Computed values

compound; space group; case; functional; result
Zn₂Pt₉Nb; P4/mmm; neutral vacancy on the Pt sublattice (site 4 of 4), simulation box of 24 atoms; mBEEF; density of states N(E) averaged over approximately EF ± 0.4 eV 0.599 states/eV per atom
Ge4Sn4SeS3Te4; Pm; -; DFT-PBEsol; "average distance from S to its 6 nearest neighbors 2.862 Å; average distance from Se to its 6 nearest neighbors 2.969 Å"
GaZn₂NO₂; Cmc2₁; substitutional Cd impurity at the Ga site, substituted fraction x = 1/6; DFT-r2SCAN; "total magnetization of the cell 1 μB; maximum local spin moment 0.315 μB"
(100) TlNa₄I₅ surface; Immm; thickness t = 9.1 Å; DFT-HSE06; calculated direct gap Eg,dir 3.721 eV